Crystal	Space group	Method	Average distance from the Hf site to its 4 nearest neighbors [Å]
CaZrHf2O7	No. 5	r²SCAN	1.975
SnHfS2Se2	No. 5	GGA-PBEsol	2.555